## 2-atom Rh cluster on θ-TaN(0001) with a full layer of NH in the sites of the next N, lowest form found, unreacted with the surface
r2SCAN+rVV10 results
remark: this method missed its lab check; rests on an intact structure that is metastable against reacting with the surface; the program warned about an electronic state; the slab's magnetism may be an artefact; an idealized termination
−E_form per atom of the adsorbed cluster, relative to isolated adatoms (positive = stable): 0.36 eV
energy cost of splitting off one atom as an isolated adatom: 0.72 eV
ΔE per atom relative to bulk metal: 3.61 eV
mean adsorption energy per atom relative to free atoms (positive = exothermic): 2.18 eV

## Ag_5/WC(0001)-W (clean surface, W-terminated), lowest form found, unreacted with the surface
DFT (PBEsol) results
remark: the same calculation in r2SCAN+rVV10 missed its lab check
−E_form per atom of the adsorbed cluster, relative to isolated adatoms (positive = stable): 0.12 eV
ΔE per atom relative to bulk metal: -0.06 eV
mean adsorption energy per atom relative to free atoms (positive = exothermic): 3.15 eV
energy required to break up into separate 3- and 2-atom clusters on the surface: 0.47 eV

## Ru_4/ML-MoSe2 (ML = monolayer), lowest form found, unreacted with the surface
DFT (PBEsol) results
remark: the same calculation in r2SCAN+rVV10 missed its lab check
−E_form per atom of the adsorbed cluster, relative to isolated adatoms (positive = stable): 1.37 eV
energy cost of splitting off one atom as an isolated adatom: 2.46 eV
ΔE per atom relative to bulk metal: 3.06 eV
mean adsorption energy per atom relative to free atoms (positive = exothermic): 4.71 eV

## a 6-atom Ag cluster on bare monoclinic HfO2(-111), lowest form found, unreacted with the surface
HSE06+D3(BJ)//r2SCAN+rVV10 results
remark: the same calculation in r2SCAN+rVV10 missed its lab check; the flat form isn't level
−E_form per atom of the adsorbed cluster, relative to isolated adatoms (positive = stable): 1.10 eV
mean adsorption energy per atom relative to free atoms (positive = exothermic): 1.91 eV
energy required to break up into separate 4- and 2-atom clusters on the surface: 0.89 eV

## 3-atom Co cluster on the Pt(111) surface, lowest form found, unreacted with the surface
r2SCAN+rVV10 results
remark: this method missed its lab check; includes a change of the slab's own moment; the program warned about an electronic state
−E_form per atom of the adsorbed cluster, relative to isolated adatoms (positive = stable): 0.19 eV
energy cost of splitting off one atom as an isolated adatom: 0.56 eV
mean adsorption energy per atom relative to free atoms (positive = exothermic): 4.34 eV

## 2-atom Ir cluster on the Ti(0001) surface, lowest form found, unreacted with the surface
DFT (PBEsol) results
remark: the same calculation in r2SCAN+rVV10 missed its lab check; includes a change of the slab's own moment; the program warned about an electronic state; the slab's magnetism may be an artefact
−E_form per atom of the adsorbed cluster, relative to isolated adatoms (positive = stable): -0.12 eV
energy cost of splitting off one atom as an isolated adatom: -0.24 eV
ΔE per atom relative to bulk metal: -0.75 eV
mean adsorption energy per atom relative to free atoms (positive = exothermic): 9.12 eV

## W_4/ML-WSe2 (ML = monolayer), lowest form found, unreacted with the surface
rev-vdW-DF2 results
remark: the same calculation in r2SCAN+rVV10 missed its lab check; rests on an intact structure that is metastable against reacting with the surface
−E_form per atom of the adsorbed cluster, relative to isolated adatoms (positive = stable): 3.55 eV
energy cost of splitting off one atom as an isolated adatom: 5.32 eV
energy required to break up into separate 2- and 2-atom clusters on the surface: 5.88 eV

## Ti_3 adsorbed on pristine β-Si3N4(0001), lowest form found, including any reaction with the surface
r2SCAN+rVV10 results
remark: this method missed its lab check; it reacts with the surface, and a lower structure may well be missing; the surface is metastable, as it has a lower form
−E_form per atom of the adsorbed cluster, relative to isolated adatoms (positive = stable): -0.35 eV
ΔE per atom relative to bulk metal: -1.14 eV
mean adsorption energy per atom relative to free atoms (positive = exothermic): 6.01 eV

## 2-atom Ru cluster on Si(100)-(2×1):F with one F on each dimer atom, lowest form found, including any reaction with the surface
r2SCAN+rVV10 results
remark: this method missed its lab check; an atom lies within the surface; it reacts with the surface, and a lower structure may well be missing
−E_form per atom of the adsorbed cluster, relative to isolated adatoms (positive = stable): 0.25 eV
ΔE per atom relative to bulk metal: 1.44 eV
mean adsorption energy per atom relative to free atoms (positive = exothermic): 5.23 eV

## a 6-atom Mo cluster on bare RuAl(110), lowest form found, unreacted with the surface
r2SCAN+rVV10 results
remark: this method missed its lab check; the program warned about an electronic state; the slab's magnetism may be an artefact
−E_form per atom of the adsorbed cluster, relative to isolated adatoms (positive = stable): 0.42 eV
energy cost of splitting off one atom as an isolated adatom: 0.55 eV
ΔE per atom relative to bulk metal: 1.05 eV
mean adsorption energy per atom relative to free atoms (positive = exothermic): 4.94 eV
energy required to break up into separate 4- and 2-atom clusters on the surface: 1.10 eV
energy required to break up into separate 3- and 3-atom clusters on the surface: 1.17 eV

## Pt_5 on bare β-Mo2N-type tetragonal W2N(001), lowest form found, unreacted with the surface
RPBE results
remark: the same calculation in r2SCAN+rVV10 missed its lab check; rests on an intact structure that is metastable against reacting with the surface; the surface is metastable, as it has a lower form
−E_form per atom of the adsorbed cluster, relative to isolated adatoms (positive = stable): -0.16 eV
energy cost of splitting off one atom as an isolated adatom: 0.27 eV
ΔE per atom relative to bulk metal: -0.55 eV
mean adsorption energy per atom relative to free atoms (positive = exothermic): 5.38 eV

## Pd_3 adsorbed on pristine β-Mo2N(001), lowest form found, unreacted with the surface
DFT (PBEsol) results
remark: the same calculation in r2SCAN+rVV10 missed its lab check
−E_form per atom of the adsorbed cluster, relative to isolated adatoms (positive = stable): -0.19 eV
ΔE per atom relative to bulk metal: 0.17 eV
mean adsorption energy per atom relative to free atoms (positive = exothermic): 4.28 eV

## a 3-atom Ni cluster on bare InP(110), lowest form found, including any reaction with the surface
rev-vdW-DF2 results
remark: the same calculation in r2SCAN+rVV10 missed its lab check; an atom lies within the surface; it reacts with the surface, and a lower structure may well be missing
−E_form per atom of the adsorbed cluster, relative to isolated adatoms (positive = stable): 0.66 eV
ΔE per atom relative to bulk metal: 0.31 eV

## a 6-atom Zn cluster on bare TiN(111), ending in Ti, lowest form found, unreacted with the surface
DFT (PBEsol) results
remark: the same calculation in r2SCAN+rVV10 missed its lab check; a larger cell may hold a lower, longer shape; the slab's magnetism may be an artefact
−E_form per atom of the adsorbed cluster, relative to isolated adatoms (positive = stable): 0.25 eV
ΔE per atom relative to bulk metal: -0.54 eV
mean adsorption energy per atom relative to free atoms (positive = exothermic): 2.12 eV
energy required to break up into separate 4- and 2-atom clusters on the surface: 0.66 eV
energy required to break up into separate 3- and 3-atom clusters on the surface: 0.76 eV

## Mo_4 supported on hydroxylated α-Al2O3 (0001) with 15.3 bridging OH/nm², lowest form found, unreacted with the surface
r2SCAN+rVV10 results
remark: this method missed its lab check; rests on an intact structure that is metastable against reacting with the surface
−E_form per atom of the adsorbed cluster, relative to isolated adatoms (positive = stable): 1.95 eV
energy cost of splitting off one atom as an isolated adatom: 3.10 eV

## Ni_6/ML-MoS2 (ML = monolayer), lowest form found, unreacted with the surface
rev-vdW-DF2 results
remark: the same calculation in r2SCAN+rVV10 missed its lab check
−E_form per atom of the adsorbed cluster, relative to isolated adatoms (positive = stable): 0.13 eV
energy cost of splitting off one atom as an isolated adatom: 0.21 eV
ΔE per atom relative to bulk metal: 1.32 eV
energy required to break up into separate 4- and 2-atom clusters on the surface: 0.35 eV
energy required to break up into separate 3- and 3-atom clusters on the surface: 0.29 eV